[WC] Pt2 S3 Se1, isolated sheet: ionization potential (IP) = 6.09 eV
[r2SCAN+rVV10] Mg2CdN2 (I4/mmm), (110) surface, 6.6 Å film: ionization potential (IP) = 4.38 eV
[HSE06+D3] orthorhombic Mg1 O3 Sn2 (Pmm2, No. 25), isolated sheet, 1-layer (remark: doubtful): ionization potential (IP) = 4.84 eV
[HSE] tetragonal Al1 As2 In2 N1(100) surface (I-4m2, No. 119), 7.9 Å slab: ionization potential (IP) = 5.01 eV
[rVV10] Tl2ReBr6 (C2/m), sheet, 1 layer (remark: not the ground state): ionization potential (IP) = 5.81 eV
[r2SCAN+rVV10] trigonal Al3 As2 Ga1 P2(11-20) surface (P3m1, No. 156), 5.9 Å slab: ionization potential (IP) = 5.81 eV
[TM] KNaPH (P3m1), (11-20) surface, 14.9 Å film: ionization potential (IP) = 2.86 eV
[r2SCAN+D3(BJ)] orthorhombic Hg2 S3 Zn1(100) surface (Cmc21, No. 36), 12.1 Å slab: ionization potential (IP) = 5.97 eV
[DFT-LDA] Ga2 N1 P1, (110) thin film, thickness: approx. 9 Å, indexing: ordered cell: ionization potential (IP) = 5.58 eV
[HSE] CuAlSe2 (R3m), (11-20) surface, 11.9 Å film: ionization potential (IP) = 5.48 eV
[rev-vdW-DF2] As1 I1 Sr2, (11-20) thin film, ca. 9 Å thick, in the ordered crystal's own setting, outermost As sites occupied by Sb: ionization potential (IP) = 3.83 eV
[SCAN] Li4SrAs2 (R-3m), (11-20) surface, 6.6 Å film: ionization potential (IP) = 3.97 eV
[GGA-PBEsol] hexagonal strontium monotelluride(10-10) surface (P63/mmc, No. 194), 11.9 Å slab: ionization potential (IP) = 5.10 eV
[TASK] cubic At1 K2 La1 O6(110) surface (Fm-3m, No. 225), 9.2 Å slab: ionization potential (IP) = 5.52 eV
[r²SCAN] rhombohedral Cd2 Mg2 S3 Te1(11-20) surface (R3m, No. 160), 10.5 Å slab: ionization potential (IP) = 5.79 eV
[HSE] VO2 (Cmcm), (100) surface, 8.4 Å film: ionization potential (IP) = 6.48 eV
[MS0] In5PAs4 (Imm2), (100) surface, 4.3 Å film: ionization potential (IP) = 5.26 eV
[HISS+SOC] hexagonal As2 Ba1 Ca1(11-20) surface (P-6m2, No. 187), 9.4 Å slab: ionization potential (IP) = 2.89 eV
[r²SCAN] lithium chloride, (110) thin film, with a thickness of about 12 Å: ionization potential (IP) = 6.16 eV
[r²SCAN] cubic tellurium(111) surface (Pm-3m, No. 221), 10.9 Å slab: ionization potential (IP) = 5.54 eV [experiment: Te (P3121): ionisation energy = 4.9 eV (sum of gap and electron affinity)]
[GGA-PBEsol] Cs2Cu2SSe (Amm2), (010) surface, 8.0 Å film: ionization potential (IP) = 2.75 eV
[HSE] BaMgAsH (P4/nmm), (101) surface, 11.9 Å film: ionization potential (IP) = 5.03 eV
[DFT-LDA] Al1 Ga1 S3, isolated sheet: ionization potential (IP) = 6.74 eV
[TASK] monoclinic As1 Cs2 Tl1(010) surface (P21/m, No. 11), 7.5 Å slab: ionization potential (IP) = 1.89 eV